[r2SCAN+U] CuHfLiNd3O28S4Te4 [P1] (remark: 4f moments left out; the magnetic order is undecided): maximum magnetic moment on an individual atom = 0.73 μB, magnetization = 0.02 T, energy by which FM order is favored over the best competing order = 0.0 meV per magnetic atom
[r2SCAN] Y2ZrSi2 [P4/mbm]: maximum magnetic moment on an individual atom = 0.84 μB, magnetization = 0.00 T, absolute DOS spin polarization at EF = 0.00 %, energy by which FM order is favored over the best competing order = -31 meV per magnetic atom